First-principles data

Task: estimate the PBEsol+Gutzwiller result for KFeNiAs2 (I-4m2).
Answer: Gutzwiller mass enhancement m*/m 1.28, Sommerfeld coefficient γ per formula unit in the Gutzwiller approximation 17.5 mJ/(mol K²) and √⟨m_z²⟩ on the most magnetic site (DFT+Gutzwiller) 1.95 Bohr magnetons

Q: What does PBEsol+Gutzwiller give for Co5Ga3 (Pbam)?
A: The Gutzwiller mass enhancement m*/m is 1.30, the Sommerfeld coefficient γ per formula unit in the Gutzwiller approximation is 43.7 mJ/(mol K²) and the √⟨m_z²⟩ on the most magnetic site (DFT+Gutzwiller) is 1.59 Bohr magnetons.